Calculations on the Ag atom at the [1-210]-axis symmetric tilt grain boundary on the (10-11) plane of hcp Ru (solute coverage of one atom per 0.66 nm²) with r2SCAN meta-GGA (remark: only its sign was checked against measurements) yield a Rice-Wang change in the work of separation per solute atom (negative if embrittling) (solute at its most stable site on either fracture surface) of -1.83 eV and a change in the work of separation per area (solute at its most stable site on either fracture surface) of -0.45 J/m².